Simulation summary

Crystal & Space group & Case & Theory & Remark & Result \\
\hline
ordered Ga$_{0.5}$Al$_{0.5}$Sb & P$\bar{4}$m2 & H substitutional on Sb, an ordered alloy & r²SCAN+rVV10 with HSE06 band edges & a charge may not be stable & highest stable charge 2 e \\
B$_{4}$C & Cm & Pt at an interstitial site & DD-RSH-CAM & a lower state may be missing; this method missed its lab check & highest stable charge 2 e; lowest stable charge -2 e \\